Calculated properties

With r²SCAN, we obtain for an O atom (bonded to 1 Ga and 3 Zn; 3.76 Å from the defect) at interstitial H (charge +1; as a hydroxyl; nearest metals Zn at 2.3 Å, Ga at 2.3 Å, Zn at 2.4 Å, Ga at 2.6 Å and Ga at 2.6 Å) in a-GaZnO (Ga:Zn = 1:1) (remark: such values missed their lab check; a learned potential made the glass) a ¹⁷O NMR quadrupolar coupling parameter C_Q of 2.07 MHz and an electric field gradient asymmetry parameter of 0.89. Calculations on Si–Si bond scission by NH2O⁻ in water for the silicon model cluster Si(SiH3)2F–SiH3 (3 further explicit waters, etchant at 1 mol/L, associative path) with ωB97M-V/C-PCM//B3LYP-D4 (remark: this method missed its lab check; no saddle was found, so a constrained structure stands in for it) yield a ΔG_TS1 relative to the sum of the isolated reactants (Si–O bond making, T = 25 °C) of 30.9 kJ mol⁻¹. Calculations on Ir migration by the interstitial mechanism in Ta4N5 in I4/m with RPBE on r²SCAN geometries (remark: not checked against measurements) yield an energy barrier for migration parallel to [001] of 4.12 eV, an upper bound on the barrier to 3D long-range migration, Em of 4.19 eV and a solution energy at the highest saddle point, relative to bulk Ir of 8.56 eV. With r²SCAN+rVV10, we obtain for a gain peak (mostly the antisymmetric B-H stretch of BH2 bonded to Ge) in the infrared difference spectrum (after less before, reacting groups only, field normal to the surface, 20 cm-1 line width) of the step BH3(g) → BH2* + H* (at two bonded surface atoms (bare Ge and bare Ge)) on Si(110) slab with H atoms on the remaining surface sites (1.3 nm² cell) (remark: the product may have lower forms) a harmonic normal-mode frequency of 2682 1/cm. Calculations on V_O with 2 H added near the interface of Al2O3 on Ga-terminated GaAs(001) (0.1 Å into the amorphous Al2O3 from interface 1, the upper cation-terminated (001) face of GaAs against Al2O3) with r²SCAN (remark: one site in one model; includes a wider rearrangement of the stack; not checked against measurements) yield a total detachment energy of 2 H to free atoms at unchanged charge state +1 of 3.76 eV, a total detachment energy of 2 H to free atoms at unchanged charge state 0 of 4.73 eV and a total detachment energy of 2 H to free atoms at unchanged charge state -2 of 5.38 eV. Calculations on N on Se's site next to N on Se's site in 2H-WSe2 in P63/mmc (2H polytype, at the measured lattice, charge 0, Cs symmetry, local vibrational mode: the highest of 8, shared by the defect's N and N) with HSE yield a mode frequency (harmonic) of 617 1/cm. With PBEsol ΔSCF on r²SCAN+rVV10 geometries, we obtain for a C atom (in C6H17HfN2O; bonded to 3 H and N; C-N 1.45 Å) of the adsorbed product of the step O-Hf(NEtMe)3* + H2O → O-Hf(NEtMe)2(OH)* + HNEtMe (earlier: Hf(NEtMe)4 binds at O-H and loses NEtMe as HNEtMe) on am-InGaZnO4 with a surface OH concentration of 6.9 per nm² (coverage 0.86 per nm²) (remark: its lab check passed, but had no case like this; one small patch, and a learned potential made the glass; the surface is metastable, as it has a lower form; the product may have lower forms) a C 1s binding energy (referenced to the vacuum level of the adsorbate-free surface, calibrated to one measured line) of 289.80 eV. With r²SCAN ΔSCF on HSE06 geometries, we obtain for a C atom (bonded to 4 Si at 1.88 to 1.91 Å; 2.8 Å from the defect's centre; 1.3 Å into the 4H-SiC from the interface at the Si face (0001) of 4H-SiC) at interstitial H (charge 0; spin moment 1 μB; 1.5 Å into the amorphous SiO2 from the interface at the Si face (0001) of 4H-SiC) in a stack of nitrided SiO2 on the polar faces of 4H-SiC (remark: atoms' shifts narrowly missed their lab check; one small model of the interface; the mean of any spin-split line; includes a wider rearrangement of the stack; atoms move off their sites) a ΔEB(C 1s) relative to the same atom in the defect-free system of 1.44 eV. With HSE, we obtain for a Ce_Li center in ferroelectric LiNbO3 in R3c (remark: a less sure level; less sure for a partly filled d or f shell; the host's gap is unsure; not checked against measurements) a trap depth Ec − Et (2+/+) of 0.69 eV. Calculations on the aqueous cleavage of the Si-Si bond of Si(OH)3-SiH2CH3 (a cluster model of carbon-doped silicon) by HF (3 further explicit waters, etchant at 1 mol/L, associative path) with PBE0-D3(BJ)/SMD//B3LYP-D4 (remark: this method missed its lab check; the change with temperature is unreliable) yield a log10 of the reaction rate per bond in 1/s from the Eyring equation at 80 °C with 1 M etchant of -3.9. With PBE0-D3(BJ) on r²SCAN+rVV10 geometries, we obtain for the reaction Si-N + CH3OH → Si-OCH3 + H-N of one molecule with one Si-N bond in SiOCN (amorphous, 11 at% H, model formula Si40O40N18C10H14) (at one 1.74 Å bond picked for a low transition state, with the attacked Si bonded to 1 O and 3 N, and the leaving N to 3 Si at angles of 110° and 115° to the bond) (remark: the glass is a bond-switching model; the attacked bond doesn't fully break) a calculated Γ-point band gap of the cell at the transition state of 6.04 eV and a calculated zone-center band gap of the reacted supercell of 5.96 eV. Calculations on P substituting for Si at the Σ9 (221)[1-10] symmetric tilt grain boundary in fluorite CoSi2 (2.36 solute atoms per nm²) with PBEsol + Landauer transport (remark: the same calculation in r2SCAN missed its lab check on pure metals' clean boundaries; may not be converged) yield a RA_doped − RA_clean of -0.1 fΩ m², an area-specific resistance of 1.79 fΩ m², a ⟨R⟩, average electron reflection probability of 59.5 % and a G/A (Landauer) of 0.3320 ×10¹⁵ S/m². Calculations on a Ru atom (bonded to 7 C, and to 3 Mo of the surface) of intact adsorbed (2,4-dimethylpentadienyl)(ethylcyclopentadienyl)ruthenium on adsorbate-free Mo(110) (coverage 0.89 per nm²) with r²SCAN on r²SCAN+rVV10 geometries (remark: partly dissociated, with a bond stretched by over 18%) yield a Bader atomic charge q(Ru) in the electronic ground state of 0.03 e, a net Bader charge of the core-ionized ruthenium atom, core-hole charge included of -0.20 e and an increase in the adsorbate's Bader electron population with the core hole (an overestimate of the charge transfer) of 1.02. With HSE, we obtain for O vacancy near the amorphous La2O3/amorphous HfO2 interface (4.1 Å into the amorphous HfO2 from interface 2, at a site bonded to 3 Hf, Fermi level at the VBM of amorphous La2O3, against O2 molecules) (remark: one site in one model; a nearby site is lower; a lower state of another sort isn't counted; a lower structure may be missing; not checked against measurements) a formation energy of the defect with charge q = +2 of 0.41 eV. Calculations on lattice diffusion of Ge in fcc Rh with RPBE (remark: the same calculation in r2SCAN missed its lab check) yield an Em(Ge_Rh–V_Rh) of 1.37 eV. Calculations on NH3-assisted hydrolysis of the Si–N bond in the silicon nitride cluster model Si(NH2)2(OH)-NH2 in aqueous solution (3 further explicit waters, etchant at 1 mol/L, an alternative to the lowest path found, associative path) with ωB97M-V/SMD//B3LYP-D4 (remark: this method missed its lab check; ωB97M-V's Si-N barriers are far below those from measured etch rates) yield a ΔG‡ at 25 °C (maximum rise in G from the reactants or any prior minimum) of 61.2 kJ mol⁻¹.